Simulation summary

| compound | space group | functional | remark | result |
|---|---|---|---|---|
| CsNaLa2O4 | P-6m2 | r2SCAN | doubtful | hole mass (harmonic mean over directions) 1.698 m_e |
| ZnCdAl4O8 | C2/m | r2SCAN | doubtful | hole mass (harmonic mean over directions) 1.704 m_e |
| Cs2Hg3Ti2S8 | P-1 | HSE12s | doubtful | hole mass (harmonic mean over directions) 3.048 m_e |
| Mg<sub>2</sub>ScTaO<sub>6</sub> | R3 | AM05 | - | hole mass (harmonic mean over directions) 2.057 m_e |
| MgPbPAs | I2<sub>1</sub>2<sub>1</sub>2<sub>1</sub> | r2SCAN | - | hole mass (harmonic mean over directions) 0.143 m_e |
| Ca<sub>3</sub>SrNb<sub>2</sub>O<sub>9</sub> | P-3m1 | PBEsol | doubtful | hole mass (harmonic mean over directions) 1.844 m_e |
| VBrCl | P3m1 | mTASK | not the ground state; doubtful | hole mass (harmonic mean over directions) 3.719 m_e |
| CaPbWO<sub>6</sub> | P312 | AM05 | - | hole mass (harmonic mean over directions) 3.953 m_e |
| Ba<sub>3</sub>Sc<sub>2</sub>Cu<sub>2</sub>O<sub>5</sub>S<sub>2</sub> | I4/mmm | r2SCAN | - | hole mass (harmonic mean over directions) 1.262 m_e |
| Na<sub>2</sub>AcScSe<sub>4</sub> | P2/m | r2SCAN | - | hole mass (harmonic mean over directions) 0.520 m_e |
| NaGaS<sub>2</sub> | I-42d | r2SCAN | - | hole mass (harmonic mean over directions) 0.682 m_e |
| La<sub>2</sub>LuAlS<sub>6</sub> | R3 | optB88-vdW | - | hole mass (harmonic mean over directions) 0.522 m_e |
| Na<sub>2</sub>ScO<sub>6</sub>Cl | R-3 | r2SCAN | doubtful | hole mass (harmonic mean over directions) 2.814 m_e |
| RbMgAgTe<sub>2</sub> | I-4m2 | r2SCAN | doubtful | hole mass (harmonic mean over directions) 0.897 m_e |
| Cd4Sb3AsBr4 | Cm | HSE06+D3(BJ) | - | hole mass (harmonic mean over directions) 0.639 m_e |
| MgCd<sub>2</sub>HgS<sub>4</sub> | Amm2 | PBEsol | - | hole mass (harmonic mean over directions) 0.298 m_e; shear modulus (Hill average) 17.03 GPa; Young's modulus (Hill average) 46.68 GPa; Poisson's ratio (Hill average) 0.370; longitudinal speed of sound in a polycrystal 4.091 km/s |